compound & symmetry & method & B/G & longitudinal speed of sound [km/s] & shear-wave speed c$_{s}$ [km/s] & mean sound speed [km/s] & Debye temperature [K] & minimum phonon thermal conductivity [W/m-K] \\
\hline
LaO(O$_{2}$) & Cmcm & r2SCAN & 2.58 & 5.07 & 2.56 & 2.87 & 360 & 1.0 \\